Computed values

Task: estimate the r²SCAN+rVV10 result for rhombohedral LaY3Rh3PtSbTe3 (R3m).
Answer: calculated Eg 0.55 eV

Q: What does r²SCAN+rVV10 give for cubic CaPt3S4 (Pm-3n)?
A: The calculated Eg is 0.00 eV.